Calculated properties

Q: What does r²SCAN ΔSCF on r²SCAN+rVV10 geometries give for a Ti atom (bonded to 4 I) of gaseous titanium tetraiodide (TiI4) (isolated molecule) (remark: its calibration, in a metal, may not carry over; less sure for a transition metal in a compound)?
A: The Ti 2p3/2 BE (vs. E_vac, one-point calibration to experiment) is 463.14 eV.

Q: What does r2SCAN give for an O atom (bonded to 2 In and 1 Zn; 2.52 Å from the defect) at an O vacancy holding two H (charge 0; as two H on metals; the missing O was bonded to 2 In and 1 Ga; nearest metals Ga at 1.7 Å, In at 2.0 Å, In at 2.4 Å, Ga at 3.3 Å and Zn at 3.8 Å) in amorphous InGaZnO4 of low density (4.75 g/cm³) (remark: not checked against measurements; a learned potential made the glass; with the core hole its sign may differ)?
A: The O 1s XPS binding energy shift (initial-state approximation) referenced to the mean of all O sites in the defect-free film is 0.13 eV and the O 1s binding energy shift without final-state effects, relative to the same atom in the absence of the defect is -0.20 eV.

Q: What does r²SCAN-D4//ωB97X-D3(BJ) give for the gas-phase dissociation Hf(NMe2)2(OH)2 → Hf(NMe2)2(OH) + OH (remark: not checked against measurements)?
A: The BDE at 0 K is 5.54 eV.

Q: What does transition-state theory on optB88-vdW//r²SCAN+rVV10 give for the reaction C11H19O2* + H2 → Hthd + H* at a full inhibitor layer of 2,2,6,6-tetramethyl-3,5-heptanedione (enol) (bound by Hthd → C11H19O2* + ½ H2; 1.3 per nm²) on bare Cu(111) (1.48 nm² cell, gas at 10 Pa) (remark: r2SCAN+rVV10 missed its lab check on layers' densities and losses)?
A: The common logarithm of the net per-site reaction rate in s⁻¹ at 150 °C, competition from other reactions ignored is -1.9, the common logarithm of the net per-site reaction rate in s⁻¹ at 250 °C, competition from other reactions ignored is -0.9, the common logarithm of the net per-site reaction rate in s⁻¹ at 350 °C, competition from other reactions ignored is -0.3 and the common logarithm of the net per-site reaction rate in s⁻¹ at 450 °C, competition from other reactions ignored is 0.1.

Q: What does transition-state theory on r²SCAN+rVV10 give for the reaction C2H5S* → C2H4 + SH* at a full inhibitor layer of diethyl sulfide (bound by Et2S → C2H5S* + C2H5*; 2.7 per nm²) on clean W(110) surface (1.48 nm² cell) (remark: this method missed its lab check on layers' densities and losses; a higher saddle may lie on the way; with estimated vibrations)?
A: The log10 A_fwd (pre-exponential in s⁻¹, T = 250 °C) is 13.2 and the decadic logarithm of the rate constant for the forward step in s⁻¹ at 250 °C is 0.1.

Q: What does r2SCAN give for hexagonal SiC (4H, P6₃mc) containing 7.6×10²⁰ B atoms/cm³ in place of 1.56% of the Si atoms (periodic array of neutral dopants, site beside 4 C (hexagonal), at the undoped r2SCAN lattice, site symmetry 3m, no spin-orbit coupling) (remark: not checked against measurements; another form is close in energy, and other methods may prefer it)?
A: The Fermi velocity relative to that of the undoped band, corrected for supercell zone folding is 1, the Fermi-surface spectral weight of the unfolded band is 88 %, the projection of the band onto B atoms at the Fermi surface is 1.4 % and the pre-doping band weight on the replaced atom at EF is 0.4 %.

Task: estimate the HSE06 result for single hydrogen atom at an oxygen vacancy site in amorphous In-Ga-Zn oxide, cation ratio In:Ga:Zn = 3:2:1 (mean over 3 sites with 3 In + 1 Ga around the site) (remark: a learned potential made the glass; not checked against measurements; in r2SCAN it would probably ionise first at some sites).
Answer: lowest saddle-point energy relative to the metal-bound H state for a single hop to a hydroxyl, q = +1 1.45 eV

Task: estimate the r²SCAN+rVV10 on rescaled rev-vdW-DF2 geometries result for a single bromine solute atom on a substitutional site 2.1 Å below the (0001) surface of ruthenium (remark: the same calculation in rev-vdW-DF2 missed its lab check on pure metals).
Answer: substitution energy ΔE_sub (Br source: HBr gas minus 0.5 H₂, Ru sink: solid Ru) 4.76 eV and energy of the impurity at this site relative to the same kind of site 4.2 Å deep (negative means more stable here) 0.22 eV

Q: What does ωB97M-V/SMD//B3LYP-D4 give for water-induced Si–N bond scission in aqueous Si(NH₂)₃-NHSi(CH₃)₃ (a molecular model of SiCN) (3 further explicit waters, in pure water, associative path) (remark: this method missed its lab check)?
A: The ΔGRC relative to isolated reactants (T = 25 °C) is 10.1 kJ/mol, the Gibbs energy of activation Δ‡G for TS1 measured from the isolated reactants (formation of the Si-O bond, 25 °C) is 78.3 kJ/mol, the relative free energy ΔG of the adduct IM1 at 25 °C (separated reactants taken as zero) is -3.8 kJ/mol, the ΔG of TS2 vs. separated reactants (H transfer, 25 °C) is 29.4 kJ/mol, the Gibbs free energy of the second intermediate (adduct) relative to the separated reactants at 25 °C is 22.7 kJ/mol and the free energy of the H-transfer transition state TS3 relative to the isolated reactants at 25 °C is 23.1 kJ/mol.

Q: What does transition-state theory on optB88-vdW//r²SCAN+rVV10 give for the reaction O-H* + Hf(NMe2)4 → O-Hf(NMe2)3* + HNMe2 (Hf(NMe2)4 = tetrakis(dimethylamido)hafnium) at a full inhibitor layer of 2,2,6,6-tetramethyl-3,5-heptanedione (enol) (bound by Hthd + OH* → C11H19O2* + H2O; 1.7 per nm²) on amorphous HfO2 with 6.7 OH per nm² (1.19 nm² cell, gas at 10 Pa) (remark: not checked against measurements; a surface atom is drawn up, over an unknown barrier; an unconfirmed saddle; one patch of a glass that a learned potential made; with estimated vibrations)?
A: The common logarithm of the net per-site reaction rate in s⁻¹ at 150 °C, competition from other reactions ignored is -17.6, the common logarithm of the net per-site reaction rate in s⁻¹ at 250 °C, competition from other reactions ignored is -15.3 and the common logarithm of the net per-site reaction rate in s⁻¹ at 350 °C, competition from other reactions ignored is -13.7.

Task: estimate the rev-vdW-DF2 result for SiF₃I(ads) on the mixed Si–Ti termination of C54-TiSi₂(131) (unit cell edges a < b < c) (remark: this method missed its lab check).
Answer: adsorption energy, with more negative values meaning stronger binding -0.88 eV and formation energy relative to HF(g), SiH₄(g), HI(g) and H₂(g) -5.30 eV

Task: estimate the PBE0-D3(BJ)//ωB97X-D3(BJ) result for the gas-phase dissociative electron attachment e⁻ + WEtF5 → WF5⁻ + C2H5 (remark: not checked against measurements).
Answer: thermochemical threshold Eth(0 K) -0.34 eV

Q: What does LAK on r²SCAN geometries give for an O atom (bonded to 2 Ga and 1 Zn; 2.51 Å from the defect) at interstitial H (charge -1; as a hydroxyl; nearest metals Ga at 2.4 Å, In at 2.4 Å, Ga at 2.6 Å, Ga at 2.7 Å and Ga at 3.3 Å) in amorphous In-Ga-Zn oxide (In:Ga:Zn = 1:4:1) (remark: such values missed their lab check; a learned potential made the glass; metals trap two of the electrons, and in HSE06 such forms are almost never as stable as charge +1; includes a lasting rearrangement of the glass)?
A: The ¹⁷O NMR quadrupolar coupling parameter C_Q is 4.70 MHz.

Task: estimate the HSE06 result for the point defect V_Ge in rutile germanium oxide (charge -1, spin 1/2, about Cs symmetry, nucleus: O with 1 O at 1.33 Å and 2 Ge at 1.93 to 2.03 Å, 1.33 Å from the atom with the most spin) (remark: the state is in doubt).
Answer: smallest-magnitude principal value of the ¹⁷O hyperfine tensor 8.99 MHz, oxygen-17 hyperfine interaction tensor eigenvalue with the middle absolute value 14.0 MHz, largest-magnitude principal value of the ¹⁷O hyperfine tensor -79.8 MHz and core correction A1c to the ¹⁷O Fermi-contact hyperfine coupling 23.0 MHz

Q: What does PBEsol give for an interstitial O impurity at the (1 4̄ 0)/(1̄0 2̄ 7) asymmetric Σ51 boundary, 48.9°, in bcc Mo (site ranked 36 of 121 from the most stable by a learned potential, 0.81 solute atoms per nm²) (remark: not checked against measurements)?
A: The impurity segregation energy from the most stable site in the molybdenum bulk (negative if the impurity is bound) is -2.00 eV.

Task: estimate the PBEsol on r²SCAN geometries result for slip along [001] on the (110) plane of iron monoaluminide (Pm3̄m) (remark: not checked against measurements; the true top may lie between two points).
Answer: γus (normal and lateral relaxation) 837 mJ/m²